## Br₂I₂K₂Mg (C2/m, #12)
r2SCAN+rVV10 results
mean Bader charge (K): 0.84 e
mean Bader charge (Mg): 1.70 e
mean Bader charge (I): -0.84 e
mean Bader charge (Br): -0.85 e